Calculated properties

Within DFT (r2SCAN), Ru6CeB3 in P-6 (remark: the magnetic order is undecided) is found to have a largest atomic magnetic moment of 0.12 μ_B, a saturation magnetization of 0.05 T, an abs((N_↑ − N_↓)/(N_↑ + N_↓)) at EF of 1 % and a magnetic energy difference ΔE = E_other − EFM (lowest-energy other order) of 0.0 meV per magnetic atom. NiPb2SrO6 in R3 was studied in r2SCAN+U, where its largest atomic magnetic moment equals 1.70 μ_B, its saturation magnetization equals 0.00 T and its magnetic energy difference ΔE = E_other − EFM (lowest-energy other order) equals -10 meV per magnetic atom. CuF3 in P6/mmm was studied in DFT (r2SCAN), where its largest atomic magnetic moment equals 1.13 μ_B, its saturation magnetization equals 0.00 T and its magnetic energy difference ΔE = E_other − EFM (lowest-energy other order) equals -272 meV per magnetic atom. Within r2SCAN+U, Mn7La2O10 in P-1 is found to have a largest atomic magnetic moment of 4.29 μ_B, a saturation magnetization of 0.00 T and a magnetic energy difference ΔE = E_other − EFM (lowest-energy other order) of -52 meV per magnetic atom. Within r2SCAN+D4, 3R-NbS2 (remark: the magnetic order is undecided) is found to have a largest atomic magnetic moment of 0.45 μ_B and an abs((N_↑ − N_↓)/(N_↑ + N_↓)) at EF of 75 %. BeV2O4 in Pnma was studied in DFT (r2SCAN) (remark: the magnetic order is undecided), where its largest atomic magnetic moment equals 1.56 μ_B, its saturation magnetization equals 0.71 T and its magnetic energy difference ΔE = E_other − EFM (lowest-energy other order) equals 1 meV per magnetic atom. 1144-type Fe4CaCsAs4 was studied in DFT (r2SCAN), where its largest atomic magnetic moment equals 2.86 μ_B, its saturation magnetization equals 0.00 T, its abs((N_↑ − N_↓)/(N_↑ + N_↓)) at EF equals 0.0 % and its magnetic energy difference ΔE = E_other − EFM (lowest-energy other order) equals -163 meV per magnetic atom. MnHfTaO6 in Pc was studied in DFT (PBE), where its largest atomic magnetic moment equals 3.19 μ_B, its saturation magnetization equals 0.00 T and its magnetic energy difference ΔE = E_other − EFM (lowest-energy other order) equals -1.8 meV per magnetic atom.